Simulation summary

Q: What does PBE give for tetragonal ordered ZrIn₁.₅Al₁.₅ [P-4m2, #115] (+1.5% uniaxial deformation along [001])?
A: The unit-cell edge length a is 4.279 Å, the cell parameter along the c axis is 8.765 Å, the mass per unit volume is 6.290 g/cm^3, the average nearest-neighbour interatomic distance is 3.017 Å, the shortest bond length from Zr to its first coordination sphere is 3.010 Å and the longest Zr bond length in the first coordination shell is 3.116 Å.

Task: estimate the PET-MAD-S 1.6 (machine-learned potential) result for trigonal Sc₂GaN₃ [P3m1, #156].
Answer: C44 74.14 GPa, Hill-averaged Poisson ratio 0.352, aggregate compressional wave velocity VP 6.574 km s⁻¹, transverse acoustic velocity vT in polycrystalline form 3.140 km s⁻¹ and ΘD (elastic) 444.1 K

Task: estimate the PBEsol result for Cd2HgZnS4 [P3m1] (P3m1 order with 30% unlike pairs).
Answer: relative energy vs. the P3m1 ordering with 20% heteroatomic pairs 0.978 meV per atom and hole effective mass (harmonic mean over directions) 0.242 m_0

Q: What does PBEsol give for rhombohedral AlGa₂InO₆ [R3, #146] (-3% uniaxial deformation along [11-20])?
A: The calculated direct band gap is 2.694 eV.

Q: What does r²SCAN give for an isolated sheet of SnZrS₄ (+0.8% in-plane uniaxial strain perpendicular to the shortest lattice vector)?
A: The ΔE vs. the undeformed cell is 0.434 meV per atom and the uniaxial stress as force per unit width (positive for tension) is 0.486 N/m.

Q: What does LDA give for cubic BaZrO3 [Pm-3m]?
A: The lowest optical phonon frequency at Γ (imaginary shown as negative) is 101.2 cm^-1.

Q: What does RPBE give for tetragonal InScLu₂N₄ [I-4m2, #119]?
A: The atomic volume is 13 Å3/atom.

Q: What does PBE give for TaMo [Pm-3m] (remark: without LO-TO splitting)?
A: The ω_max(Γ) is 220 cm^-1.